Ge2Si (space group I4/mmm), dilute P impurity / r²SCAN / ΔH_sol(P) 0.20 eV / P dissolution enthalpy under solute-saturated conditions 0.56 eV / misfit volume of P 0.1 Å3 / enthalpy of solution at saturation relative to that from the pure element 0.36 eV
platinum gallium silicide Pt3GaSi5 (space group P-1), dilute P impurity / r²SCAN / ΔH_sol(P) 0.68 eV / P dissolution enthalpy under solute-saturated conditions 1.34 eV / misfit volume of P 1.2 Å3 / enthalpy of solution at saturation relative to that from the pure element 0.67 eV
PtGe2 (space group Fm-3m), dilute P solute / r²SCAN / ΔH_sol(P) 0.43 eV / P dissolution enthalpy under solute-saturated conditions 1.11 eV / misfit volume of P -1.9 Å3 / enthalpy of solution at saturation relative to that from the pure element 0.68 eV
Cs3Ge8Si15 (space group Pm-3n), dilute P solute / r²SCAN / ΔH_sol(P) 0.24 eV / P dissolution enthalpy under solute-saturated conditions 1.10 eV / misfit volume of P 6.3 Å3 / enthalpy of solution at saturation relative to that from the pure element 0.86 eV
WGe2 (space group I4/mmm), dilute P solute / r²SCAN / ΔH_sol(P) -0.18 eV / P dissolution enthalpy under solute-saturated conditions 0.67 eV / misfit volume of P -2.1 Å3 / enthalpy of solution at saturation relative to that from the pure element 0.85 eV
W4GeSi7 (space group P4mm), dilute P solute / r²SCAN / ΔH_sol(P) -0.30 eV / P dissolution enthalpy under solute-saturated conditions 0.53 eV / misfit volume of P -2.7 Å3 / enthalpy of solution at saturation relative to that from the pure element 0.83 eV
Ni3GeSi5 (space group Cmce), dilute P impurity / r²SCAN / ΔH_sol(P) 0.14 eV / P dissolution enthalpy under solute-saturated conditions 0.44 eV / misfit volume of P -1.8 Å3 / enthalpy of solution at saturation relative to that from the pure element 0.31 eV